Simulation summary

Calculations on rhombohedral ScTi2AlO6 (#146) with SevenNet-l3i5 (machine-learned potential) (remark: without LO-TO splitting) yield a highest optical phonon frequency at Γ of 595 cm-1.
With r²SCAN, we obtain for fluorite americium dioxide (remark: without LO-TO splitting) a highest optical phonon frequency at Γ of 440 cm-1.
Calculations on tetragonal La2CuAu3Sb4 (#115) with PET-MAD-S 1.6 (machine-learned potential) (remark: without LO-TO splitting) yield a highest optical phonon frequency at Γ of 192 cm-1.
With PET-OMAD-S (machine-learned potential), we obtain for rhombohedral CdHg2Zn2S5 (#160) (remark: without LO-TO splitting) a highest optical phonon frequency at Γ of 332 cm-1.
Calculations on Pt4NiCd (P4/mmm) with GGA-PBEsol (remark: without LO-TO splitting) yield a highest optical phonon frequency at Γ of 247 cm-1.
Calculations on tetragonal V2RuNi3 (#123) with r²SCAN (remark: without LO-TO splitting) yield a highest optical phonon frequency at Γ of 276 cm-1.
Calculations on orthorhombic Au2InBi (#47) with HSE (remark: without LO-TO splitting) yield a highest optical phonon frequency at Γ of 109 cm-1.
Calculations on tetragonal VTaSi (#139) with PET-OMAD-S (machine-learned potential) (remark: without LO-TO splitting) yield a highest optical phonon frequency at Γ of 402 cm-1.
With rVV10, we obtain for triclinic C16H15 (#2) (at 1 GPa) (remark: doubtful: the cell isn't fully relaxed; without LO-TO splitting) a highest optical phonon frequency at Γ of 3112 cm-1.
With MACE-MPA-0 (machine-learned potential), we obtain for tetragonal MgHgZn2O4 (#121) (remark: without LO-TO splitting) a highest optical phonon frequency at Γ of 493 cm-1.
Calculations on cubic RbYbBr3 (#221) with GGA-PBEsol (remark: without LO-TO splitting) yield a highest optical phonon frequency at Γ of 170 cm-1.
Calculations on tetragonal cesium tetrabromomanganate(II) (Cs2MnBr4) (#139) with HISS (remark: not the ground state; without LO-TO splitting) yield a highest optical phonon frequency at Γ of 165 cm-1.
With PET-OMAD-S (machine-learned potential), we obtain for monoclinic Sc4BiTeSeS (#10) (remark: without LO-TO splitting) a highest optical phonon frequency at Γ of 310 cm-1.
With SevenNet-0 (machine-learned potential), we obtain for monoclinic TaNb4TiC3 (#8) (remark: without LO-TO splitting) a highest optical phonon frequency at Γ of 619 cm-1.
Calculations on hexagonal Zr6VSb2 (#189) with PET-OMat-S (machine-learned potential) (remark: without LO-TO splitting) yield a highest optical phonon frequency at Γ of 255 cm-1.
Calculations on C6H16ClIN2Zn (C2/c) (at 1 GPa) with SevenNet-l3i5+D3(BJ) (machine-learned potential) (remark: without LO-TO splitting) yield a highest optical phonon frequency at Γ of 3103 cm-1.